DFT results

PBEsol on HSE06 geometries predicts that Sr on Hf's site next to W on Hf's site in monoclinic HfO2 (P21/c) (charge +1, spin 1/2, about C1 symmetry, nucleus: Hf with 7 O at 1.97 to 2.56 Å, 2.08 Å from the atom with the most spin) (remark: this charge is never the stable one) has a net spin within the atom's Voronoi cell of -0.010 electrons.
HSE06 predicts that a defect pair of a B dopant on a Si site and a B dopant on a C site in 3C-SiC (3C polytype, charge +1, spin 1/2, about Cs symmetry, nucleus: Si with 3 C at 1.85 to 1.88 Å and 1 B at 1.99 Å, 1.99 Å from the atom with the most spin, mean of 2 alike) (remark: probably depends on the cell's size) has a net spin within the atom's Voronoi cell of 0.055 electrons, a l = 1 component of the spin population in the atom's PAW sphere of 0.033 electrons and an integrated d spin density inside the atomic PAW sphere of 0.012 electrons.
HSE06 gives S on Si's site next to S on Si's site in diamond cubic Si (Fd-3m) (charge +1, spin 1/2, about D3d symmetry, nucleus: Si with 1 S at 2.30 Å and 3 Si at 2.33 to 2.36 Å, with the most spin, mean of 6 alike) (remark: probably depends on the cell's size; sensitive to the k-mesh) a net spin within the atom's Voronoi cell of 0.050 electrons, a s-projected spin magnetization within the atom's PAW sphere of 0.002 electrons, a l = 1 component of the spin population in the atom's PAW sphere of 0.015 electrons and an integrated d spin density inside the atomic PAW sphere of 0.001 electrons.
r²SCAN on HSE06 geometries predicts that Ga on Hf's site next to N on O's site in HfZrO4 (Pc) (polar orthorhombic phase, Hf and Zr in alternate (001) planes, charge +3, spin 1/2, on the O site with 1 Hf and 2 Zr at a mean 2.11 Å, about C1 symmetry, nucleus: Hf with 7 O at 2.09 to 2.27 Å, 2.98 Å from the atom with the most spin) has a net spin within the atom's Voronoi cell of 0.007 electrons.
r²SCAN on HSE06 geometries gives a defect pair of a Ga vacancy and a Si dopant on a Ga site in GaP (charge -1, spin 1/2, about C1 symmetry, nucleus: P with 3 Ga at 2.32 to 2.34 Å, 3.6 Å from the atom with the most spin) a net spin within the atom's Voronoi cell of 0.083 electrons.